DFT results

DFT (r2SCAN) predicts that an O atom (bonded to 1 In, 1 Ga and 2 Zn; to 1 In, 1 Ga and 1 Zn without the defect; 3.73 Å from the defect) at an O vacancy holding one H (charge -1; as H on metal; the missing O was bonded to 1 In, 1 Ga and 1 Zn; nearest metals In at 1.8 Å, Zn at 1.9 Å, Ga at 2.1 Å, In at 2.7 Å and In at 3.5 Å) in amorphous InGaZnO<sub>4</sub> (remark: such values missed their lab check; a learned potential made the glass; it may ionize in a larger cell; metals trap two of the electrons, and in HSE06 such forms are almost never as stable as charge +1) has a quadrupole coupling C_Q of ¹⁷O of -2.16 MHz and a field-gradient asymmetry η of 0.80. hybrid DFT (HSE06) gives the hydrogen–hydrogen complex (H<sub>i</sub>–H<sub>i</sub>) in m-HfO<sub>2</sub> (net spin 1 μB at charge -1 and 0 μB at charge -2, in a metastable form at charge -2) (remark: one charge is never the lowest (negative U); the pair isn't bound at some charges) a transition level above valence band (-1/-2) of 3.81 eV and a transition level below conduction band (-1/-2) of 1.91 eV. RPBE//rev-vdW-DF2 gives the AlI<sub>3</sub> adsorbate on the IrAl(110) slab with mixed Al–Ir termination and a pre-existing Cl adlayer of 7.8 atoms/nm² (1.02 nm² cell) (remark: the same calculation in rev-vdW-DF2 missed its lab check on clean surfaces; the layer rearranges into a higher form than its reference, and a lower one may exist) an adsorption energy (negative if bound) of 0.74 eV. harmonic transition-state theory on r2SCAN+rVV10//rev-vdW-DF2 gives the elementary step CH<sub>3</sub>N(CH<sub>2</sub>)CHCN(CH<sub>3</sub>)CH<sub>3</sub>* + O* → CH<sub>3</sub>N(CH)CHCN(CH<sub>3</sub>)CH<sub>3</sub>* + OH* on Co(0001) (remark: the same calculation in rev-vdW-DF2 missed its lab check on barriers; its magnetic state may differ from rev-vdW-DF2's) a log10 of the forward rate constant in s⁻¹ (200 °C, per site at unit coverages) of 1.4, a log10 of the forward rate constant in s⁻¹ (300 °C, per site at unit coverages) of 3.4, a log10 of the forward rate constant in s⁻¹ (400 °C, per site at unit coverages) of 4.8 and a log10 of the backward rate constant in s⁻¹ (300 °C, per site at unit coverages) of 3.4. optB88-vdW//r2SCAN+rVV10 gives the reaction Ru(tmm)(CO)3 → Ru(tmm)(CO)2* + CO (Ru(tmm)(CO)3 = tricarbonyl(trimethylenemethane)ruthenium) at a full inhibitor layer of (dimethylamino)trimethylsilane (bound by SiMe3(NMe2) + H* → SiC3H9* + C2H7N; 2.7 per nm²) on amorphous MoO3 with 4.1 OH per nm² (a model of molybdenum's native oxide) (1.46 nm² cell) (remark: not checked against measurements; one patch of a glass that a learned potential made) a transition-state energy (relative to the separated reactants) of 1.28 eV, an activation barrier (from the adsorbed state) of 1.97 eV, a shift of the transition-state energy by the inhibitor (inhibited less uninhibited surface, each at its best site) of 0.38 eV, a reaction energy (from the separated reactants to the adsorbed products) of 1.02 eV and a reaction energy (from the separated reactants to the separated products) of 1.29 eV. r2SCAN+rVV10 gives the band of the bend of OH bonded to Si (mixed with the motion of the slab's own bonds; Si-O stretch of OH bonded to Si; one mode per cell) on amorphous SiO<sub>2</sub> surface carrying 2.1 × 10¹⁴ OSi(CH3)3/cm² and 2.1 × 10¹⁴ OH/cm² (1.5 nm² cell) (remark: one small patch, and a learned potential made the glass) a share of the named motion in the band of 57 %. ωB97M-V//PBE0-D3(BJ) gives the gas-phase reaction BH2I → BH2 + I (remark: not checked against measurements) a reaction enthalpy at 298 K of 355.2 kJ/mol. rev-vdW-DF2 gives PEt3 adsorbed on bare Cu(111) (coverage 0.67 per nm², intact) a shortest bond from adsorbate P to surface Cu of 2.29 Å. RPBE//rev-vdW-DF2 gives TaH2(NH3)Cp2 adsorbed on N-terminated ε-TaN(10-11) (remark: the same calculation in rev-vdW-DF2 missed its lab check) a formation energy (against Ta(s), CH4(g), NH3(g) and H2(g)) of 10.80 eV. DFT (PBEsol) predicts that tetragonal (P42/nmc) HfO2 with Te on 12.5% of the cation sites (stress-free, one quasi-random Hf28Te4O64 cell) (remark: the same calculation in r2SCAN+rVV10 missed its lab check; the tetragonal cell is distorted, and is tetragonal only on average) has an energy relative to the polar Pca21 phase of 69.7 meV per formula unit. transition-state theory on rev-vdW-DF2//r2SCAN+rVV10 predicts that the etch step (*Si)GeH2F + H2O(g) → *SiH + GeH2F(OH)(g) (H2O breaking the last Ge-Si back bond) on H-terminated Si(111) (one H per surface Si atom) (1.15 nm² cell) (remark: r2SCAN+rVV10 missed its lab check on barriers) has a log10 of the rate of crossing the barrier in s⁻¹ (from the gas at 1 Torr, per free site, 25 °C) of -20.4, a log10 of the rate of crossing the barrier in s⁻¹ (from the gas at 1 Torr, per free site, 250 °C) of -10.7, a log10 of the rate of crossing the barrier in s⁻¹ (from the gas at 1 Torr, per free site, 600 °C) of -5.4, a log10 of the rate constant of crossing the barrier in s⁻¹ (from the adsorbed state, 25 °C) of -14.8 and a log10 of the rate constant of crossing the barrier in s⁻¹ (from the adsorbed state, 250 °C) of -3.6. r2SCAN+rVV10 gives a free-standing (110) film of 4 cation layers cut from rutile (P42/mnm) GeO2 (at -2% biaxial strain, bare) (remark: this method missed its lab check) a change from the bulk in the spacing between cation layers 1 and 2 (counted from the surface, mean of both faces) of 0.5 % and a change from the bulk in the spacing between cation layers 2 and 3 (counted from the surface, mean of both faces) of 1.2 %. DFT (PBEsol) predicts that Rh3Bi2S2 [C2/m] (r2SCAN structure, axes c < b < a) has a mean Fermi velocity of 4.12 ×10⁵ m/s. r2SCAN ΔSCF on r2SCAN+rVV10 geometries predicts that a surface Mo atom (bonded to 10 Mo, and to I of the adsorbate; level with the adsorbate-free surface's top heavy atom; one of 6 alike) beside reacted SiH2I2 (split into Si (on Mo), 2 × H (on Mo) and 2 × I (on Mo)) on adsorbate-free Mo(110) (coverage 0.89 per nm²) (remark: its lab check passed, but had no case like this; other products may be lower) has a core-level Mo 3d5/2 binding energy (from the Fermi level, calibrated to one measured line) of 227.65 eV, a core-level Mo 3d5/2 binding-energy shift (relative to the substrate's own line) of -0.25 eV, an initial-state part of the Mo 3d5/2 shift (relative to the substrate's own line) of -0.12 eV and a final-state (screening) part of the Mo 3d5/2 shift (relative to the substrate's own line) of -0.13 eV. DFT (r2SCAN) predicts that an O atom (bonded to 1 In and 2 Ga; 3.53 Å from the defect) at an O vacancy (charge +2; the missing O was bonded to 2 In, 1 Ga and 1 Zn; nearest metals Zn at 2.5 Å, In at 2.8 Å, Ga at 2.8 Å, In at 3.3 Å and In at 3.5 Å) in amorphous mixed oxide of indium, gallium and zinc in the atomic proportions 3:2:1 (remark: such values missed their lab check; a learned potential made the glass; includes a lasting rearrangement of the glass) has a quadrupole coupling C_Q of ¹⁷O of 5.25 MHz and a field-gradient asymmetry η of 0.16. scalar-relativistic PBE0 gives an isolated system of two neutral beryllium atoms (lowest electronic state found, head-on collision, by centre-of-mass energy) (remark: not checked against measurements) a distance of closest approach (at 1000 eV) of 0.1266 Å and a distance of closest approach (at 3000 eV) of 0.0567 Å. ωB97X-D3(BJ) gives the reactant complex of the gas-phase ligand exchange Ir(C2H4)2Cp + AlH3 → IrH(C2H4)2 + AlH2Cp (singlet) a Al-C distance (bond that the reaction forms) of 2.92 Å and a Al-C Mayer bond order (bond that the reaction forms) of 0.08. ωB97X-D3(BJ) (ωB97X-V for some structures) predicts that the reactant complex of the gas-phase ligand exchange MoO2(acac)2 + AlH3 → MoH(O)2(acac) + AlH2(acac) (singlet; acac: acetylacetonate) has an entropy at 298 K and 1 bar relative to the separated reactants of -152.8 J/(mol K). HISS predicts that nitrogen on the oxygen site with added hydrogen near the interface of a-HfO<sub>2</sub> on a-InGaZn<sub>4</sub>O<sub>7</sub> (0.5 Å into the amorphous InGaZn4O7 from interface 1) (remark: one site in one model; a metastable level in HSE06; the glass itself may hold the carrier; the passivant doesn't stay bonded at the defect; its depth differs with its charge; the same calculation in HSE06 missed its lab check) has a transition level above valence band of amorphous InGaZn4O7 (+2/+1) of 2.44 eV. B2GP-PLYP-D3(BJ)//ωB97X-D3(BJ) predicts that the gas-phase dissociative electron attachment e⁻ + SiH(OEt)3 → SiH(OEt)2⁻ + OEt (remark: not checked against measurements; a structure keeps a stray imaginary mode) has a thermochemical threshold energy at 0 K of 4.01 eV. HSE06-D3(BJ)//r2SCAN+rVV10 predicts that an inhibitor layer of butylamine (bound by BuNH2 + OH* → C4H10N* + H2O) on non-crystalline Al<sub>2</sub>O<sub>3</sub> with 7.2 surface OH groups per square nanometer (1.11 nm² cell) (remark: r2SCAN+rVV10 missed its lab check on layers' densities and losses; one patch of a glass that a learned potential made; some protons have moved; the slab has a lower form) has a reaction energy per added molecule (from 0 to 0.9 per nm²) of -0.05 eV, a reaction energy per added molecule (from 0.9 to 1.8 per nm²) of -0.51 eV and a reaction energy per added molecule (from 1.8 to 2.7 per nm²) of 0.14 eV. RPBE ΔSCF on r2SCAN+rVV10 geometries predicts that a Si atom (bonded to N and 3 C) of intact adsorbed SiMe3(NEt2) on adsorbate-free Ru(0001) (coverage 0.99 per nm²) (remark: not checked against measurements; the hole is probably overscreened in this small cell) has a core-level Si 2p3/2 binding-energy shift (relative to Si bonded to N and 3 C in gaseous SiMe3(NEt2), after adding the adsorbate-free surface's work function) of 0.25 eV. a collision-limit estimate on PBE0-D3(BJ) predicts that the gas-phase reaction SiMe3(NEtMe) → SiMe3 + NEtMe (remark: not checked against measurements) has a log10 of an upper bound on the high-pressure rate constant in s⁻¹ (200 °C) of -21.2, a log10 of an upper bound on the high-pressure rate constant in s⁻¹ (300 °C) of -14.0 and a log10 of an upper bound on the high-pressure rate constant in s⁻¹ (400 °C) of -9.1. transition-state theory on rev-vdW-DF2//r2SCAN+rVV10 predicts that tricarbonyl(trimethylenemethane)ruthenium adsorbed on a full inhibitor layer of acetylacetone (enol) (bound by Hacac → C5H7O2* + ½ H2; 2.4 per nm²) on clean platinum (111) surface (1.67 nm² cell, gas at 10 Pa) (remark: not checked against measurements; with estimated vibrations) has a log10 of the equilibrium fractional coverage by the intact molecule, ignoring reactions (250 °C) of -9.0. harmonic transition-state theory on rev-vdW-DF2 predicts that the reaction SiF3CH3* → SiF2CH3* + F* on Ru/Si-terminated CsCl-type RuSi(110) (remark: this method missed its lab check on barriers) has a log10 of the forward rate constant in s⁻¹ (200 °C) of 0.4, a log10 of the forward rate constant in s⁻¹ (300 °C) of 2.4, a log10 of the forward rate constant in s⁻¹ (400 °C) of 3.8, a log10 of the backward rate constant in s⁻¹ (300 °C, per site at unit coverages) of 2.9 and a log10 of the reaction probability per collision from the gas (300 °C) of -10.9. PBE0-D3(BJ)//ωB97X-D3(BJ) gives gas-phase negative ion formation via e⁻ + ClOF → ClO⁻ + F (remark: not checked against measurements) a thermochemical threshold energy at 0 K of -0.56 eV. hybrid DFT (HSE06) gives B interstitial in a metal–insulator–metal stack of amorphous Al<sub>2</sub>O<sub>3</sub> with Mo(110) electrodes (1.6 Å from the electrode's outer plane at interface 1, 8.9×10¹³ per cm²) (remark: one site in one model) a number of Bader electrons that the electrode gains from the defect of -0.87 and a Bader charge of the B atom of -2.10 e. DFT (r2SCAN) gives a Si dangling bond (backed by two N and one O) with added H near the interface of Si4O5N2 on Si(001) (1.9 Å into the amorphous Si4O5N2 from interface 1) (remark: one site in one model; this method missed its lab check) a Si-H bond length (charge state 0) of 1.463 Å, a harmonic Si-H stretch wavenumber (charge state 0) of 2329 cm-1, an anharmonic Si-H stretch wavenumber (charge state 0) of 2266 cm-1, a harmonic Si-D stretch wavenumber (charge state 0) of 1675 cm-1 and an anharmonic Si-D stretch wavenumber (charge state 0) of 1643 cm-1. DFT (r2SCAN) gives the vacancy–vacancy complex (V<sub>O</sub>–V<sub>Be</sub>) in wurtzite BeO (in its lowest form at each charge) (remark: not checked against measurements) a lowest principal value of the elastic dipole (positive if it expands the crystal) (charge -2, Fermi level at the valence band top) of -4.5 eV, a middle principal value of the elastic dipole (positive if it expands the crystal) (charge -2, Fermi level at the valence band top) of 6.9 eV and a highest principal value of the elastic dipole (positive if it expands the crystal) (charge -2, Fermi level at the valence band top) of 6.9 eV. DFT (r2SCAN) predicts that Ru-site Fe at the (110) generalized stacking fault, at the energy maximum along the [001] slip path, in RuAl [#221] (remark: not checked against measurements; the reference site may not be converged; this method probably overstates the magnetism; the straight path's top, though a path that relaxes sideways is lower) has a segregation energy (on the site nearest the fault plane, negative if bound) of 0.250 eV and a segregation energy (on the lowest site near the fault, negative if bound) of -0.072 eV. r2SCAN-D4//ωB97X-D3(BJ) gives the gas-phase dissociative electron attachment e⁻ + SiMe3(iBu) → SiMe3 + iBu⁻ (remark: not checked against measurements) a thermochemical threshold energy at 0 K of 3.52 eV. rev-vdW-DF2 predicts that adsorbed SiCl<sub>2</sub> on Si-terminated NbSi<sub>2</sub>(10-12) has a shortest bond from adsorbate Si to surface Nb of 2.53 Å, a shortest bond from adsorbate Si to surface Si of 2.57 Å and a Cl-Si bond length within the adsorbate of 2.08 Å.